The etch step (*Ge)(*GeH)2Ge(OH) + H2O(g) + NH3(g) → (*Ge)(*GeH)Ge(OH)2 + *GeH2 + NH3(g) (H2O breaking the Ge-Ge chain bond, with NH3 as the proton's relay) on hydrogen-terminated germanium (110) with one Ge-H bond per top-layer atom (1.36 nm² surface cell) was studied in HSE06-D3(BJ)//r2SCAN+rVV10 with a ωB97M-V cluster correction (remark: not checked against measurements), where its pre-reaction coadsorption energy of the two molecules (negative values indicate binding) equals -0.77 eV, its energy of the separated products relative to the separated reactants equals 0.93 eV, its reaction energy from separated reactants to adsorbed products equals 0.72 eV and its E_des of the gaseous product equals 0.21 eV.

The etch step (*O)2SiF2 + HCl(g) + H2O(g) → (*O)SiClF2 + *OH + H2O(g) (HCl breaking the Si-O back bond, with H2O as the proton's relay; once the site has reacted with 1 HF) on SiO₂(101) (α-cristobalite) with a surface hydroxyl density of 4.9 nm⁻² in the form of single silanols (1.63 nm² surface cell) was studied in ωB97M-V//r2SCAN+rVV10 (remark: not checked against measurements; a proton is already shared or passed in the adsorbed state), where its ΔE_co-ads of the two molecules prior to reaction (negative means binding) equals -0.77 eV.

The etch step (*N)3SiF + HF(g) + NH3(g) → (*N)2SiF2 + *NH + NH3(g) (HF breaking the Si-N back bond, with NH3 as the proton's relay) on β-Si₃N₄(101̄0) slab capped with 4.5 NH₂/nm² and 4.5 NH/nm² (1.32 nm² surface cell) was studied in HSE06-D3(BJ)//r2SCAN+rVV10 (remark: not checked against measurements), where its pre-reaction coadsorption energy of the two molecules (negative values indicate binding) equals -1.41 eV, its energy of the separated products relative to the separated reactants equals -0.22 eV, its net energy change from separated reactants to separated products at the best site located equals -0.49 eV and its reaction energy from separated reactants to adsorbed products equals -0.67 eV.